Calculated properties

Crystal  Symmetry  Case  Theory  Remark  Result
hexagonal Pt2Ge  P63/mmc  at 5 GPa  PBEsol  -  volume 14.9 A^3/atom
tetragonal ordered Hf0.5Zr0.5O2  P-4m2  at 6 GPa  r2SCAN  -  computed direct band gap 4.970 eV
monoclinic SnHfCd2O6  C2/m  -  LDA  -  lowest zone-centre optic mode frequency (negative when imaginary) 27.24 cm-1
LiAgSe  P4/nmm  +2% biaxial strain in the (001) plane  PBE  -  volume 18.8 A^3/atom
monoclinic TeMoO6  P21/m  -  PBE  doubtful  electronic density of states near the Fermi level (within about 0.4 eV) 0.165 states/eV per atom
rhombohedral Sn2CdMgO6  R3  +4.5% uniaxial strain along [0001], other dimensions held  r2SCAN  -  hole effective mass mh* harmonically averaged over directions 2.261 mₑ; strain energy per atom 13.91 meV per atom; uniaxial stress (tension positive) 8.374 GPa
cubic ordered Hf0.75Ti0.25C  Pm-3m  -  MACE-MPA-0 (machine-learned potential)  -  compression modulus 268 GPa
tetragonal SnPbO2  P4mm  +2% uniaxial strain along [001], other dimensions held  PBE+D3  -  hole effective mass mh* harmonically averaged over directions 2.048 mₑ; strain energy per atom 0.569 meV per atom; uniaxial stress (tension positive) 0.439 GPa